Vacancy-assisted aluminum migration in ZrN (zirconium nitride) in Fm-3m (replacing zirconium, with a zirconium-site vacancy as its partner) was studied in r²SCAN, where its QTAIM charge of Al in the ground-state configuration equals 2.51 e, its magnetic moment of Al in the lowest-energy state equals 0.0 Bohr magnetons, its ΔV_rel (ground state) equals -8.8 Å³ and its d_min(Al-N) in the lowest-energy configuration equals 2.00 angstrom.
Within r²SCAN, the bound Cl–vacancy pair, with the vacancy on the Ni site, in NiAl (nickel monoaluminide) in Pm-3m (8 Al and 6 Ni around the chlorine atom) (remark: not checked against measurements; the small cell strains the interstitial, raising its energy) is found to have a binding energy of interstitial chlorine to the vacancy excluding ZPE (positive for attraction) of 3.10 eV and an E_bind(Cl_i–vacancy) incl. ZPE (attraction positive) of 3.15 eV.
Within one-shot HSE06 on r2SCAN+rVV10 orbitals and geometries, a free-standing wurtzite (P6_3mc) GaN(10-10) slab with 6 cation layers (εxx = εyy = -2%, clean slab) (remark: not checked against measurements) is found to have a specific surface energy (mean of both faces, relative to the equally strained crystal) of 1.93 J m-2, an energy relative to the bulk wurtzite (P63mc) phase without strain of 340.7 meV per cation and an energy of the equally strained crystal that it was cut from relative to the bulk wurtzite (P63mc) phase without strain of 21.7 meV per cation.
Within transition-state theory on RPBE with r2SCAN+rVV10's prefactor, a Mn adatom on bare TiN(100) (remark: the same calculation in r2SCAN+rVV10 missed its lab check on barriers; the program warned about an electronic state) is found to have a hopping rate per path in the easiest direction at 25 °C of 3.4e+08 s⁻¹, a hopping rate per path in the easiest direction at 100 °C of 1.8e+09 s⁻¹, a hopping rate per path in the easiest direction at 250 °C of 1.3e+10 s⁻¹ and a hopping rate per path in the easiest direction at 400 °C of 3.7e+10 s⁻¹.